formula	case	theory	remark	equilibrium trap charge state with E$_F$ at E$_v$ of a-Si$_3$N$_4$ [e]	most stable charge state when E$_F$ lies at the CBM of a-Si$_3$N$_4$ [e]
Si dangling bond (backed by three N) near the interface of SiO2 on Si3N4	2.0 Å into the amorphous Si3N4 from interface 1	TASK	one site in one model; shallow levels aren't counted	1	-1